Task: estimate the HSE06 result for Tutton salt Rb₂Mn(SO₄)₂·6H₂O (010) (outermost layer O, subsurface H, from the bulk band edges).
Answer: ionization potential (IP) 6.30 eV

Q: What does HSE06 give for HfSr₄O₆ (02-21) (R-3c) (outermost layer O (out of Sr₂O₂), subsurface O and Sr, from the bulk band edges)?
A: The ionization potential (IP) is 5.09 eV.

Task: estimate the r2SCAN result for Cd₂Si₂AsP₃ (11-1) (C2) (outermost layer P, subsurface Cd, from the bulk band edges).
Answer: ionization potential (IP) 5.40 eV

Q: What does r2SCAN give for PdFeTeO₆ (110) (P4₂nm) (outermost layer a half layer of O, subsurface 3 O, from the bulk band edges)?
A: The ionization potential (IP) is 7.49 eV.

Q: What does r2SCAN give for Ti₃K₄S₁₄ (11-1) (C2/c) (outermost layer K, subsurface S, from the bulk band edges)?
A: The ionization potential (IP) is 4.51 eV.

Task: estimate the r2SCAN result for Ce₄NS₃Cl₃ (100) (Cmc2₁) (outermost layer Cl (out of CeSCl), subsurface CeS (out of CeSCl) and Ce₂NSCl, from the bulk band edges).
Answer: ionization potential (IP) 4.31 eV

Task: estimate the HSE06 result for AlGa₃Cu₄Se₈ (10-1) (P1) (outermost layer Cu₂Ga₂Se₄, subsurface Cu₂GaAlSe₄, from the bulk band edges).
Answer: ionization potential (IP) 5.69 eV

Q: What does HSE06 give for Ag₅SiO₄ (010) (Pnnm) (outermost layer O, subsurface 2 O, from the bulk band edges)?
A: The ionization potential (IP) is 6.39 eV.

Q: What does HSE06 give for BeAg₂SiSe₄ (001) (I-4) (outermost layer a half layer of AgBe, subsurface 2 Se, from the bulk band edges)?
A: The ionization potential (IP) is 6.54 eV.

Q: What does HSE06 give for the (001) surface of iron trialuminide (FeAl₃) (P4₂/mnm) (outermost layer Al, subsurface FeAl, from the bulk band edges)?
A: The ionization potential (IP) is 3.74 eV.

Task: estimate the r2SCAN result for PtCa₂O₄ (110) (Pbam) (outermost layer Ca, subsurface O, from the bulk band edges).
Answer: ionization potential (IP) 3.10 eV

Task: estimate the HSE06 result for MnRb₃H₅ (110) (I4/mcm) (outermost layer Rb₂H₂, subsurface Rb, from the bulk band edges).
Answer: ionization potential (IP) 4.51 eV

Q: What does HSE06 give for the (22-1) surface of magnesium tungstate (MgWO₄) (P2/c) (outermost layer 0.5 O (out of MgWO₄), subsurface MgWO₃.₅ (out of MgWO₄) and MgWO₄, from the bulk band edges)?
A: The ionization potential (IP) is 9.20 eV.

Q: What does HSE06 give for anti-K2NiF4-type Ca₄P₂O (103) (outermost layer a half layer of Ca, subsurface P, from the bulk band edges)?
A: The ionization potential (IP) is 2.31 eV.

Q: What does HSE06 give for the (1-10) surface of C20H26O16Zn2 (P-1) (ending in CH2O (out of CH3O2) over C2H2, from the bulk band edges)?
A: The ionization potential (IP) is 6.55 eV.

Q: What does r2SCAN give for Al₂Sr₃P₄ (110) (C2/c) (outermost layer AlP, subsurface Sr, from the bulk band edges)?
A: The ionization potential (IP) is 3.86 eV.

Q: What does r2SCAN give for FeCe₂BaS₅ (213) (I4/mcm) (outermost layer BaFeS, subsurface Ce, from the bulk band edges)?
A: The ionization potential (IP) is 3.52 eV.

Task: estimate the HSE06 result for the (100) surface of Ba3Zr2S7 (I4/mmm) (ending in Ba3Zr2S7 over Ba3Zr2S7, from the bulk band edges).
Answer: ionization potential (IP) 5.26 eV

Task: estimate the HSE06 result for CdHgTe₂ (01-18) (R3m) (outermost layer HgTe (out of CdHgTe2), subsurface CdHgTe2, from the bulk band edges).
Answer: ionization potential (IP) 5.56 eV

Q: What does r2SCAN+U give for NiCs₃F₇ (100) (P4/mbm) (outermost layer Cs, subsurface F, from the bulk band edges)?
A: The ionization potential (IP) is 6.06 eV.

Task: estimate the HSE06 result for ilmenite-type SnTiO₃ (0001) (outermost layer Sn, subsurface 3 O, from the bulk band edges).
Answer: ionization potential (IP) 4.81 eV

Task: estimate the r2SCAN result for the (011) surface of MoTe2O7 (P21/c) (ending in half a plane of O over Te, from the bulk band edges).
Answer: ionization potential (IP) 7.92 eV

Task: estimate the HSE06 result for In₂CuAgTe₄ (101) (I-4) (outermost layer Te, subsurface In and Te, from the bulk band edges).
Answer: ionization potential (IP) 5.36 eV

Task: estimate the HSE06 result for beta-gallium(II) sulfide (0001) (P6₃/mmc) (outermost layer S, subsurface Ga, from the bulk band edges).
Answer: ionization potential (IP) 6.08 eV
Measurements on GaS (P63/mmc) find an ionisation energy of 6.5 eV.

Q: What does HSE06 give for chalcopyrite silver aluminum sulfide (101) (I-42d) (outermost layer Ag, subsurface S, from the bulk band edges)?
A: The ionization potential (IP) is 6.57 eV.

Q: What does r2SCAN+U give for Ni₃Fe₄P₆O₂₄ (001) (P-1) (outermost layer a half layer of O, subsurface FeO, from the bulk band edges)?
A: The ionization potential (IP) is 7.54 eV.

Task: estimate the HSE06 result for Sc₃BiS₆ (10-1) (P2₁/m) (outermost layer S, subsurface Sc, from the bulk band edges).
Answer: ionization potential (IP) 6.31 eV

Q: What does HSE06 give for Mn₂CaSr₃O₈ (001) (P4mm) (outermost layer O, subsurface Sr, MnO₂ and Ca, from the bulk band edges)?
A: The ionization potential (IP) is 4.62 eV.

Q: What does r2SCAN give for Ta₃GdO₉ (001) (P2₁/m) (outermost layer 2 O, subsurface Gd, from the bulk band edges)?
A: The ionization potential (IP) is 7.05 eV.

Task: estimate the HSE06 result for Bi₂Ba₅O₁₀ (001) (Cc) (outermost layer a half layer of O, subsurface Ba and 2 O, from the bulk band edges).
Answer: ionization potential (IP) 3.79 eV

Q: What does r2SCAN give for K₂InCl₅·H₂O (100) (Pnma) (outermost layer 2 H, subsurface O, Cl and 2 Cl, from the bulk band edges)?
A: The ionization potential (IP) is 7.24 eV.

Q: What does r2SCAN+rVV10 give for C₃₀H₂₈Co₂N₆O₁₀ (001) (P-1) (outermost layer N, subsurface 2 H, from the bulk band edges)?
A: The ionization potential (IP) is 5.66 eV.